compound & symmetry & functional & result \\
\hline
cubic Ba$_{2}$CuAs & Fm$\bar{3}$m & SevenNet-0 (machine-learned potential) & bulk modulus B$_{0}$ 28 GPa \\
orthorhombic MnIr$_{5}$ & Cmmm & PBEsol+DMFT & calculated energy band gap 0.00 eV \\